Calculated properties

ZnInGeAs3 in Cm | PBEsol | elastic Debye temperature: 282.3 K
SrPb3O4 in Pm-3m | SevenNet-0 (machine-learned potential) | elastic Debye temperature: 253.8 K
Sr3Au4Al2 in C2/m, #12 | PBEsol | elastic Debye temperature: 170.6 K
V2IrRh5 in Amm2, #38 | r2SCAN | elastic Debye temperature: 484.5 K